Hg3Se2Br2 (I213); r²SCAN+rVV10; magnetic moment 0.00 μ_B/atom
LaFe3Ge (P4/nmm, tetragonal); r²SCAN; magnetic moment 0.00 μ_B/atom
Co3NiBeB3 (Pmn21, orthorhombic); GGA-PBEsol; magnetic moment 0.00 μ_B/atom
ScNbPd2Sn2 (I-42d, tetragonal); r²SCAN; magnetic moment 0.00 μ_B/atom
Cs2TiSb2S6 (P-3, trigonal); r²SCAN+rVV10; magnetic moment 0.00 μ_B/atom
B2 TiOs (Pm-3m); GGA-PBE; magnetic moment 0.00 μ_B/atom
Ag3BiS3 (P2/c, monoclinic); r²SCAN+rVV10; magnetic moment 0.00 μ_B/atom
elpasolite Cs2NaBiF6 (Fm-3m); GGA-PBE; magnetic moment 0.00 μ_B/atom
orthorhombic perovskite CaMnO3; r²SCAN; magnetic moment 0.00 μ_B/atom
Ni2AlSi (Fm-3m); GGA-PBE; magnetic moment 0.00 μ_B/atom
Ni(ClO4)2 (R-3); r²SCAN+rVV10 (remark: the magnetic order is undecided); magnetic moment 0.18 μ_B/atom
SrMg5N4 (R3m, rhombohedral); r²SCAN; magnetic moment 0.00 μ_B/atom
VF3 (R-3c); GGA-PBE; magnetic moment 0.50 μ_B/atom
LaNiAs (P-6m2, hexagonal); GGA-PBE; magnetic moment 0.00 μ_B/atom
GdBi2O4F (R-3m, rhombohedral); r²SCAN; magnetic moment 0.00 μ_B/atom
Lu2TaW2Si4 (P21/c, monoclinic); GGA-PBE; magnetic moment 0.00 μ_B/atom
YbMnSb2 (P4/nmm); r²SCAN; magnetic moment 0.00 μ_B/atom
La2S3 (Cmcm, orthorhombic); r²SCAN+rVV10; magnetic moment 0.00 μ_B/atom
Ta5Os2Ir4Ge5 (I-4); GGA-PBE; magnetic moment 0.00 μ_B/atom
EuRe2Ru2B4 (P-4); GGA-PBE; magnetic moment 0.00 μ_B/atom
NaBiF4 (P-6, hexagonal); r²SCAN; magnetic moment 0.00 μ_B/atom
CoTcCl5 (C2/m, monoclinic); r²SCAN+U+rVV10; magnetic moment 0.00 μ_B/atom
ErIr3Si2 (Imma, orthorhombic); GGA-PBE (remark: 4f moments left out); magnetic moment 0.00 μ_B/atom
LuIrGa2 (Cmcm, orthorhombic); r²SCAN; magnetic moment 0.00 μ_B/atom